Hf2Zr2Al3 (P6/mmm) by r²SCAN => formation energy -0.49 eV/atom
manganese osmium oxide MnOsO4 (P2/c) by r²SCAN+U => formation energy -1.53 eV/atom
Fe2In2O7H2 (P-3m1) by r²SCAN => formation energy -1.48 eV/atom
strontium hydroxyfluoride (Pnma) by r²SCAN+rVV10 => formation energy -2.87 eV/atom
CrB-type CoY (Cmcm) by r²SCAN => formation energy -0.10 eV/atom
cesium platinum oxide Cs2PtO2 (Immm) by r²SCAN => formation energy -1.08 eV/atom
Li4Sb2S7 (C2) by r²SCAN => formation energy -0.79 eV/atom
P2Cl6O (P-1) by r²SCAN+D4 => formation energy -1.07 eV/atom